First-principles data

With PBE+D3(BJ), we obtain for a (11-20) slab of trigonal ordered CuAl0.5Ga0.5O2 in P-3m1 (4.4 Å thick film) an ionization energy of 4.84 eV.
With GGA-PBE, we obtain for the (100) surface of HfO2 in Pca21 (10.4 Å film) an ionization energy of 7.22 eV.
With HSE06@PBE, we obtain for a (110) slab of zinc-blende indium phosphide (6.2 Å thick film) an ionization energy of 5.58 eV. Experiment gives it an ionisation energy of 5.69 eV ((110) face, photothreshold).
Calculations on a (010) slab of monoclinic Ga3InAl2Sb6 in Cm (6.6 Å thick film) with r²SCAN yield an ionization energy of 4.93 eV.
With HSE, we obtain for a (11-20) slab of trigonal AlGa2P2Sb in P3m1 (8.1 Å thick film) an ionization energy of 5.47 eV.
Calculations on a (001) slab of alpha-cristobalite germanium dioxide in P41212 (9.0 Å thick film) with HSE06@PBE yield an ionization energy of 9.43 eV.
With PBEsol+D3, we obtain for the (100) surface of β-Ga2O3 in C2/m (6.0 Å film) an ionization energy of 7.11 eV.
With GGA-PBE, we obtain for the (100) surface of ScInO3 in C2/m (17.3 Å film) an ionization energy of 6.67 eV.